First-principles data

## SiO(a) → O(a) + Si(a) dissociation step on the Mo(111) facet
RPBE//rev-vdW-DF2 results
activation barrier from the adsorbed reactant: 0.51 eV
energy of the transition state relative to the gas-phase reactant: -3.13 eV

## CH2CH2OH* → CH2CHOH* + H* on Ru(0001)
r2SCAN+rVV10//rev-vdW-DF2 results
remark: the same calculation in rev-vdW-DF2 missed its lab check
activation barrier from the adsorbed reactant: 0.43 eV

## fragmentation of surface-bound MoO(HCl)NCl into surface-bound MoONCl and HCl on the (001) face of beta-Mo2N terminated by molybdenum and nitrogen
rev-vdW-DF2 results
remark: this method missed its lab check; a bond is so stretched that an adsorbate may be little more than its pieces
activation barrier from the adsorbed reactant: 0.34 eV

## splitting of Ti(NH2)Cl2* into TiCl2* + NH2* on the mixed nitrogen/titanium-terminated TiN(100) surface
rev-vdW-DF2 results
remark: this method missed its lab check
activation barrier from the adsorbed reactant: 1.34 eV

## H loss from SiH4* to give SiH3* and H* on the Si-terminated (10-11) facet of hexagonal-phase MoSi2
rev-vdW-DF2 results
remark: this method missed its lab check; the saddle is mainly another motion than the bond's breaking
activation barrier from the adsorbed reactant: 0.27 eV
energy of the transition state relative to the gas-phase reactant: 0.04 eV

## the reaction Ni(dmap)2* → Ni(CH3N(CH3)CH2C(CH3)O)(dmap)* + H* on Ni/Si-terminated NiSi(111), dmap: 1-dimethylamino-2-propoxide
optB88-vdW//rev-vdW-DF2 results
remark: the same calculation in rev-vdW-DF2 missed its lab check
activation barrier from the adsorbed reactant: 0.95 eV
energy of the transition state relative to the gas-phase reactant: -1.83 eV

## dissociation of adsorbed Co(CH3N(CH3)CH2CHN(CH3)CH3) into adsorbed Co and adsorbed CH3N(CH3)CH2CHN(CH3)CH3 on Al/Co-terminated CoAl(110)
rev-vdW-DF2 results
remark: this method missed its lab check
activation barrier from the adsorbed reactant: 1.32 eV

## AlH3I* → AlH3* + I* on the Al-terminated θ-CuAl2(001) surface
RPBE//rev-vdW-DF2 results
activation barrier from the adsorbed reactant: 0.22 eV

## the reaction SiHCl3* → SiCl3* + H* on Si-terminated CoSi2(111) precovered with 9.0 Cl per nm², 1.12 nm² cell
optB88-vdW//rev-vdW-DF2 results
remark: the same calculation in rev-vdW-DF2 missed its lab check on clean surfaces' barriers; the surface itself rearranges; the barrier may be too high, as the path starts above the reactants' lowest state; the layer rearranges into a higher form than its reference, and a lower one may exist; may include a further rebuilding of the surface
activation barrier from the adsorbed reactant: 2.73 eV

## CH2NH2* → CHNH2* + H* on Rh(111)
RPBE//rev-vdW-DF2 results
activation barrier from the adsorbed reactant: 0.61 eV

## the reaction CH3CH2CH2* → CH3CH2CH* + H* on Ir(111)
optB88-vdW//rev-vdW-DF2 results
remark: the same calculation in rev-vdW-DF2 missed its lab check
activation barrier from the adsorbed reactant: 0.39 eV

## SiFCH3* dissociation to CH3* and SiF* on the silicon-terminated (021) surface of C49-phase TiSi2 (a < c < b setting)
rev-vdW-DF2 results
remark: this method missed its lab check
activation barrier from the adsorbed reactant: 1.17 eV

## *Co(CO) → *Co + *CO on Co(0001)
optB88-vdW//rev-vdW-DF2 results
remark: the same calculation in rev-vdW-DF2 missed its lab check
activation barrier from the adsorbed reactant: 0.05 eV

## elementary step *Al(N(CH3)2)3Cl → *Al(N(CH3)2)3 + *Cl over the Al-terminated Al3Ta (110) facet
optB88-vdW//rev-vdW-DF2 results
remark: the same calculation in rev-vdW-DF2 missed its lab check
activation barrier from the adsorbed reactant: 0.74 eV

## the reaction CH2CHCHC* → CHCHCHC* + H* on Si-terminated NbSi2(10-12)
r2SCAN+rVV10//rev-vdW-DF2 results
remark: the same calculation in rev-vdW-DF2 missed its lab check
activation barrier from the adsorbed reactant: 0.79 eV

## splitting of CH3OH* into CH3* + OH* on the mixed aluminum/iridium-terminated IrAl(110) surface
RPBE//rev-vdW-DF2 results
activation barrier from the adsorbed reactant: 1.71 eV
energy of the transition state relative to the gas-phase reactant: 1.46 eV